## Ca4AgCuN2 [Amm2]
PET-OMAD-S (machine-learned potential) results
lowest optical phonon at the zone centre (negative if imaginary): 70.88 cm⁻¹

## MgAg3In3 [R-3]
optPBE-vdW results
density of states within about 0.4 eV of the Fermi level: 0.270 states/eV per atom

## TiIrCoAl (110) [P4mm], 6.4 Å thick film
hybrid DFT (HSE06) results
density of states within about 0.2 eV of the Fermi level: 0.429 states/eV per atom

## Mn2CoB2 [Cmmm], Pd_{Co} center, substituted fraction x = 1/6
hybrid DFT (HSE06) results
substitution energy: -0.32 eV

## Fr2CrSe2 [Ibam]
HISS results
largest spin moment on one atom: 3.602 μB

## InAlSb2 (100) [P-4m2], 6.7 Å thick film
DFT (PBEsol) results
computed band gap: 0.00 eV

## Cu2HgSnS2Se2 [Fmm2]
DFT (r2SCAN) results
lattice constant a: 8.089 Å
lattice constant b: 8.099 Å
lattice constant c: 11.22 Å

## V2Si2O7 [Fd-3m], S_{O} center (next to 4 V), substituted fraction x = 1/28
hybrid DFT (HSE06) results
computed widest gap near the Fermi level: 2.813 eV
computed gap between filled and empty levels: 2.813 eV
net spin moment of the cell: 16 μB
largest spin moment on one atom: 1.694 μB

## BaCu2Ga5 [Immm]
DFT (r2SCAN) results
density of states within about 0.4 eV of the Fermi level: 0.299 states/eV per atom

## Ti2IrGe2 [C2/m]
DFT (r2SCAN) results
volume: 16.1 Å³/atom

## SrScAgSSe2 [Cmcm], neutral Se_{Ag} center, 36-atom supercell
WC results
net spin moment of the cell: 0.906 μB
largest spin moment on one atom: 0.211 μB

## Ba2CdPoO6 [Fm-3m], N_{O} center, substituted fraction x = 1/24
DFT-LDA results
computed gap between filled and empty levels: 0.000 eV

## Sc4IrCo2 [R-3m], neutral Co vacancy, 28-atom cell, from the pure elements
TM results
remark: doubtful: it includes the strain energy of another functional's geometry
defect formation energy: 0.84 eV

## MgLaSb2 [P4/nmm], neutral Sb vacancy (4-fold site), 32-atom cell
DFT (PBEsol) results
density of states within about 0.4 eV of the Fermi level: 0.505 states/eV per atom

## Cu2GeO3 [Cc]
hybrid DFT (HSE06) results
lattice constant a: 5.736 Å
lattice constant b: 10.56 Å
lattice constant c: 5.398 Å
β of the conventional cell: 108.8 °

## ScPtSn (10-10) [P63mc], 7.8 Å thick film
hybrid DFT (HSE06) results
work function: 4.73 eV